First-principles data

tetragonal ordered Cd₀.₂Mg₀.₈O in No. 119, shear strain of +2.25% between the [001] and [100] directions | r2SCAN meta-GGA | lowest zone-center optical phonon frequency (negative if imaginary) 78.17 1/cm | relative permittivity ε_r (electronic contribution, averaged over directions) 3.245 | long-wavelength refractive index n_∞ averaged over polarisation directions 1.802
monoclinic Ga₃InAs₃N in No. 6, [001] axis strained uniaxially by +2.4% | PET-MAD-S 1.6 (machine-learned potential) | lowest zone-center optical phonon frequency (negative if imaginary) 61.66 1/cm
orthorhombic Au₂Pd₃Zr in No. 65 | DFT (PBEsol) | lowest zone-center optical phonon frequency (negative if imaginary) 87.80 1/cm
rhombohedral CrB₃ in No. 166 | r2SCAN meta-GGA | lowest zone-center optical phonon frequency (negative if imaginary) 293.8 1/cm
LaPtAs in P63/mmc | SevenNet-0 (machine-learned potential) | lowest zone-center optical phonon frequency (negative if imaginary) 22.32 1/cm
tetragonal Al₂MgGeN₄ in No. 121 | DFT (PBEsol) | lowest zone-center optical phonon frequency (negative if imaginary) 282.8 1/cm | relative permittivity ε_r (electronic contribution, averaged over directions) 4.875 | long-wavelength refractive index n_∞ averaged over polarisation directions 2.208 | refractive index difference n_e − n_o 0.052
hexagonal lanthanum oxide in No. 164, (101̄0)-plane biaxial strain: +0.8% | DFT (PBEsol) | lowest zone-center optical phonon frequency (negative if imaginary) 102.2 1/cm | average κ_L at room temperature 3.387 W/mK | κ_L perpendicular to c at room temperature 3.480 W/mK | κ_L along the c axis at room temperature 3.202 W/mK | Tr(κ_L)/3 at room temperature with zero isotopic mass variance 3.388 W/mK
trigonal Ga₃InTe₃S in No. 156 | HSE06+D3 | lowest zone-center optical phonon frequency (negative if imaginary) 13.66 1/cm
orthorhombic Rh₂W in No. 63 | SevenNet-0 (machine-learned potential) | lowest zone-center optical phonon frequency (negative if imaginary) 55.66 1/cm
tetragonal ZrTi₄N₄ in No. 87, (001)-plane biaxial strain: -1.5% | DFT (PBEsol) | lowest zone-center optical phonon frequency (negative if imaginary) 193.4 1/cm
InBiTe2 in R-3m | HSE06 hybrid DFT | lowest zone-center optical phonon frequency (negative if imaginary) 36.27 1/cm
Zr2PbGeS6Se2 in Cm, at 3 GPa | r2SCAN+D3(BJ) | lowest zone-center optical phonon frequency (negative if imaginary) 39.10 1/cm